Calculated properties

formula  space group  method  shear modulus μ [GPa]  E [GPa]
Pt2CuGa  P4/mmm  r²SCAN  79.5  212
Co₂Mn₂LiSb₂  P4̄m2, #115  r²SCAN  66  161
Pd₃NiAgSe₄  P2₁, #4  r²SCAN  27  74
Sn₂PtCo  P3̄m1, #164  PBEsol  57  150
In₃Te₄I  C2, #5  r2SCAN+rVV10  11  28
MnHoB₄  Pbam, #55  r²SCAN  200  446
Al₂ZnSe₄  Imma, #74  r²SCAN  37  95
Li2Fe3Pd3Al8  Pm-3m  PBEsol  76  192
Be₃₂Co₄Fe₁₁Hf  F4̄3m, #216  r²SCAN  145  329
K₂CaZr(C₂O₄)₄·8H₂O  I4̄, #82  r²SCAN  10  28
NiFe  Fd3̄m, #227  PBEsol  86  226
In₄Fe₃MnO₁₂  P6₃/mmc, #194  r2SCAN+U  74  197
AlFe₂MnY₄O₁₂  P2₁/c, #14  r²SCAN  89  232
Ni₉Ge  Amm2, #38  r²SCAN  75  202
V₂Y₂Ge₂C  I4/mmm, #139  PBEsol  81  199
ZnGeSb₂  Pmma, #51  r2SCAN+rVV10  28  73
Cu2O(O2)  C2/c  r2SCAN+U  47  126
Y₂SrS₂F₄  I4/mmm, #139  r²SCAN  56  141
B-V2O5  C2/c  r²SCAN  65  167
ordered Rb₀.₅Li₀.₅NO₃  R3̄, #148  r²SCAN  8  23
PtSr₂H₂I₂  P3̄m1, #164  r2SCAN+rVV10  10  25
Mn₂BaTe₂S  Pmmn, #59  r2SCAN+rVV10  15  38
Al₁₀Mn₃  P6₃/mmc, #194  r²SCAN  72  175
Be₃P₂  P4₂/nmc, #137  r²SCAN  77  182